Calculated properties

At the hybrid DFT (HSE06) level, Al vacancy in Al2O3 in Pbcn shows an ε(-2/-3) − E_v of 2.37 eV and an E_c − ε(-2/-3) of 5.12 eV.

According to DFT (r2SCAN), a neutral Ga vacancy in La2Au3Ga4Sn in P-4m2 (site 2g at 0 0.5 0.85, Ga-rich) has a formation enthalpy of 0.8 eV.

At the r2SCAN+rVV10 level, the (111) surface of CaY2Se2S2 in P2/m (ending in S over CaY2Se2, from the bulk band edges) shows an electron affinity (EA) of 3.6 eV.

At the r2SCAN+rVV10 with HSE06 band edges level, In on Cd's site in HgCdTe2 in P-4m2 (in the growth that favours it most) shows a defect formation energy at the valence band maximum (q = +1) of -0.51 eV and a defect formation energy at the valence band maximum (q = 0) of 0.21 eV.